DFT results

Within DFT-LDA, C15 CaPd$_2$ in Fd$\bar{3}$m, No. 227 is found to have an electronic DOS in a window of about ±0.2 eV centered on the Fermi energy of 0.575 states/eV per atom.

Within HSEsol, rocksalt MgS is found to have a theoretical direct band gap of 4.855 eV.

Sc2Pd3Al3 in P-4m2 (+2.25% biaxial strain in the (001) plane) was studied in DFT (PBE), where its electronic DOS in a window of about ±0.2 eV centered on the Fermi energy equals 0.782 states/eV per atom.

DyY in P$\bar{6}$m2, No. 187 (+0.8% uniaxial strain along [0001]) was studied in DFT-LDA, where its mean atomic volume equals 29.0 Å3/atom.

Within DFT-LDA, LuF$_3$ in P$\bar{3}$m1, No. 164 (-3.6% uniaxial strain along [0001]) is found to have a mean atomic volume of 12.8 Å3/atom.

Al$_2$TaVO$_8$ in P2, No. 3 (on the lattice of Al2TaNbO8) was studied in DFT (PBE), where its theoretical E$_g$ equals 1.61 eV.

ordered Sn$_{0.125}$Si$_{0.875}$C in Pm, No. 6 was studied in GFN1-xTB (tight binding), where its theoretical direct band gap equals 2.144 eV.

Ge3TiO8 in Cmmm was studied in HSE06 hybrid DFT, where its theoretical direct band gap equals 1.675 eV.

Within DFT (PBEsol), Rb$_2$TiCl$_4$Br$_2$ in Imm2, No. 44 (on the lattice of Cs2TiCl4Br2) is found to have a theoretical E$_g$ of 1.56 eV.

Within rSCAN, TaVSiGe in Pmm2, No. 25 is found to have an enthalpy of formation of -0.19 eV per atom.

Within DFT (PBE), Ge$_2$SnTiO$_6$ in P4/mmm, No. 123 is found to have a crystallographic density D$_x$ of 5.396 g/cm³, a mean nearest-neighbour distance of 2.108 angstrom, a unit cell dimension a of 3.984 angstrom, a c of 7.906 angstrom and a ⟨d⟩ from the Ge site to its 12 NNs of 2.811 angstrom.

BiTaO$_4$ in Cmmm, No. 65 was studied in DFT (PBE), where its crystallographic density D$_x$ equals 8.651 g/cm³, its mean nearest-neighbour distance equals 2.056 angstrom, its unit cell dimension a equals 7.253 angstrom, its unit-cell parameter b equals 7.393 angstrom, its c equals 3.250 angstrom and its ⟨d⟩ from the Bi site to its 6 NNs equals 2.360 angstrom. As measured, BiTaO4 (phase not stated) has a density of 9.149 g/cm³ (from XRD lattice parameters).